DFT results

Compound & Symmetry & Method & Remark & Result \\
\hline
silver hexafluoroantimonate (100) covered by silicon carbide (100) (F4̄3m) & - & r²SCAN+rVV10 & - & W_sep 3.59 J/m^2; shortest nearest-neighbour distance across the interface 1.60 Å; interface dipole Δ 0.608 eV \\
cadmium diphosphide (100) covered by silicon diselenide (110), coincidence cell 2 & - & r²SCAN+rVV10 & - & W_sep 0.284 J/m^2; shortest nearest-neighbour distance across the interface 2.85 Å; interface dipole Δ -0.368 eV \\
copper aluminum disulfide (101) covered by ZrRh₃(110) & - & r²SCAN+rVV10 & this method failed a lab check: work of separation & W_sep 2.20 J/m^2 \\
Fd-3m Si(110) on Pbca HfO2(010) & - & r²SCAN+rVV10 & - & W_sep 2.03 J/m^2; shortest nearest-neighbour distance across the interface 1.70 Å; interface dipole Δ 1.16 eV \\
KₓAg₁₋ₓTaO₃ (x = 0.5)/lead metastannate heterojunction on BaTiO₃(001) & - & a dielectric-dependent hybrid + SOC & this method failed a lab check: barrier for electrons & barrier height for electrons going from the first layer to the second layer -0.170 eV \\
zirconium nitride (100)/ML molybdenum diselenide junction & - & r²SCAN+rVV10 with HSE06 band edges & this method failed a lab check: a barrier's change between two contacts, against spectra & barrier height ΦBn 0.285 eV; barrier height ΦBp 1.52 eV \\
IrRh₇ & Fm3̄m, #225 & DFT-r2SCAN & - & bulk modulus B0 296 GPa \\
indium antimonide/ZnₓCd₁₋ₓTe (x = 0.0625) heterojunction on InSb(110) & - & HSE06 + SOC & - & barrier height for holes going from the first layer to the second layer 0.702 eV; calculated energy gap of the first layer 0.0771 eV; calculated energy gap of the second layer 1.26 eV \\